r2SCAN run on Ga1 Mg9 Sn2 (P4/mmm, no. 123), Al_Sn center, 1 in 8 finished: DOS near EF (about ±0.4 eV) = 0.363 states/eV per atom